Crystal & Space group & System & Method & Remark & Result \\
\hline
In & Im-3m & Cd substituting for In, 1 in 32 & PBE & doubtful & density of states within about 0.4 eV of the Fermi level 0.491 states/eV per atom \\
cubic PtBi2 & - & - & PBE & doubtful & density of states within about 0.4 eV of the Fermi level 0.352 states/eV per atom \\
Fe3PtPd4Ni4 & Pm & Ag incorporated on the Pd sublattice (AgPd) (next to 4 Fe, 2 Ni, 4 Pd and 2 Pt), 12.5% Ag-doped & PBE & - & density of states within about 0.4 eV of the Fermi level 0.924 states/eV per atom; spin polarisation near the Fermi level -59.18 %; net spin moment of the cell 27.11 μB; largest spin moment on one atom 3.162 μB \\
ordered Ta0.25Nb0.75N & P-6m2 & W incorporated on the Ta sublattice (WTa), substitution level 1/4 & PBE & - & density of states within about 0.4 eV of the Fermi level 0.093 states/eV per atom \\
ordered Sn0.5Ge0.5 & P3m1 & Bi incorporated on the Sn sublattice (BiSn) (site 3 of 4), 6.25% Bi-doped & revPBE+D3(BJ) & - & density of states within about 0.4 eV of the Fermi level 0.171 states/eV per atom \\
B1 ZrC & - & N incorporated on the C sublattice (NC), substitution level 1/16 & PBE & - & density of states within about 0.4 eV of the Fermi level 0.164 states/eV per atom \\
RhAl3 & Pm-3m & Au incorporated on the Rh sublattice (AuRh), substitution level 1/8 & PBE & - & density of states within about 0.4 eV of the Fermi level 0.344 states/eV per atom \\
Ti6Pt7Al16 & Fm-3m & Cd incorporated on the Al sublattice (CdAl) (12-fold site), substitution level 1/16 & PBE & - & density of states within about 0.4 eV of the Fermi level 0.354 states/eV per atom \\
Nb7MoN8 & Pmm2 & - & r2SCAN & - & density of states within about 0.4 eV of the Fermi level 0.180 states/eV per atom \\
SrLiSn & P63/mmc & - & PBE & - & density of states within about 0.4 eV of the Fermi level 0.218 states/eV per atom \\
TaMo3 & R-3m & neutral Ta vacancy (VTa), 32 atoms/cell & r2SCAN & - & density of states within about 0.4 eV of the Fermi level 0.610 states/eV per atom \\
SrPtSb3 & Fmm2 & - & PBE & - & density of states within about 0.4 eV of the Fermi level 0.480 states/eV per atom; highest zone-centre vibration of the computed cell 151.1 cm⁻¹ \\
Ga3AlN2As2 & Cmm2 & - & revPBE+D3(BJ) & doubtful & density of states within about 0.4 eV of the Fermi level 0.107 states/eV per atom \\
ScSbGa2YN5 & Imm2 & - & PBEsol & - & density of states within about 0.4 eV of the Fermi level 0.195 states/eV per atom \\
YAuSn & P63mc & - & PBEsol & - & density of states within about 0.4 eV of the Fermi level 0.225 states/eV per atom \\
Sb3Se8 & R-3 & - & r2SCAN & - & density of states within about 0.4 eV of the Fermi level 0.337 states/eV per atom \\
TaS2 & - & Sb substituting for Ta in a sheet, 1 in 12 & r2SCAN & - & density of states within about 0.4 eV of the Fermi level 0.392 states/eV per atom \\
rock-salt ZrN & - & Ti incorporated on the Zr sublattice (TiZr), substitution level 1/16 & PBE & - & density of states within about 0.4 eV of the Fermi level 0.336 states/eV per atom \\
CoNi2Si6 & Immm & neutral interstitial C (C_i), 36 atoms/cell & r2SCAN & - & density of states within about 0.4 eV of the Fermi level 0.180 states/eV per atom \\
IrSe2 & C2/m & - & r2SCAN & - & density of states within about 0.4 eV of the Fermi level 0.258 states/eV per atom \\
Co2PBr & P-6m2 & - & PBEsol & doubtful & density of states within about 0.4 eV of the Fermi level 0.583 states/eV per atom \\
BaPt5 & P6/mmm & under -1.5% of biaxial strain in the (0001) plane & PBE & - & density of states within about 0.4 eV of the Fermi level 0.724 states/eV per atom \\
Mg4P2Se & P4/mmm & neutral P-on-Se antisite (PSe), 28 atoms/cell & LDA & - & density of states within about 0.4 eV of the Fermi level 0.483 states/eV per atom \\
CoZn3O4 & Pm & Mg incorporated on the Zn sublattice (MgZn) (site 3 of 3), substitution level 1/12 & PBEsol & doubtful & density of states within about 0.4 eV of the Fermi level 0.152 states/eV per atom \\